Y$_4$Sc$_3$Pd$_4$ (space group Cmc2$_1$)
functional: DFT-r2SCAN
calculated band gap: 0.00 eV

Rb$_2$NaRuBr$_6$ (space group P2$_1$/c)
functional: DFT-HSE06
calculated least direct gap: 1.94 eV

In(SeO4)(OH) (space group P-1), (100) surface, against: Si
functional: HSE06, as a correction to r2SCAN+rVV10
remark: about 0.9 eV less on a face of like energy
ionisation energy by HSE06: 10.76 eV
electron affinity by HSE06: 5.90 eV

BaCd$_3$S$_4$ (space group P2/c)
functional: DFT-r2SCAN
density: 4.45 g/cm³
energy above competing phases: 87 meV/atom
cohesive energy: 3.27 eV/atom